Q: What does HSE06 give for Ge substituting for Sb (Ge<sub>Sb</sub>) in Al<sub>8</sub>SbAs<sub>7</sub> (#216) (alloy with an ordered atomic arrangement)?
A: The nearest-neighbour Ge–Al distance, charge state 0 is 2.43 angstrom, the Δr(Ge) from the lattice site, q = 0 is 0.07 angstrom, the nearest-neighbour Ge–Al distance, charge state -1 is 2.41 angstrom and the Δr(Ge) from the lattice site, q = -1 is 0.01 angstrom.